Formula & Symmetry & Method & Cell volume per atom [A^3/atom] \\
\hline
NaScIn2Cl6 & Fm-3m, No. 225 & r2SCAN+rVV10 & 26 \\